Crystal	Symmetry	Case	Method	Remark	Surface energy σ [J/m²]
cubic NiPtScSn(110) surface	F-43m, cubic	film thickness 9.0 Å	HSE	doubtful: it includes the strain energy of another functional's geometry	1.2